PtAu in Cmmm was studied in mBEEF, where its electronic DOS in a window of about ±0.4 eV centered on the Fermi energy equals 0.600 states/eV per atom.